With DFT-r2SCAN, we obtain for the Ti-Ni-Ga-Bi compound Ti2Ni2GaBi (#122) a √⟨u²⟩ per Cartesian component for Ti at 298 K of 0.070 Å, a √⟨u²⟩ per Cartesian component for Ni at 298 K of 0.069 Å, a √⟨u²⟩ per Cartesian component for Ga at 298 K of 0.073 Å and a √⟨u²⟩ per Cartesian component for Bi at 298 K of 0.065 Å.

Calculations on LiUO2(AsO4)·4H2O (#85) with r2SCAN+rVV10 yield a √⟨u²⟩ per Cartesian component for Li at 298 K of 0.155 Å, a √⟨u²⟩ per Cartesian component for U at 298 K of 0.103 Å, a √⟨u²⟩ per Cartesian component for H at 298 K of 0.196 Å, a √⟨u²⟩ per Cartesian component for As at 298 K of 0.106 Å and a √⟨u²⟩ per Cartesian component for O at 298 K of 0.145 Å.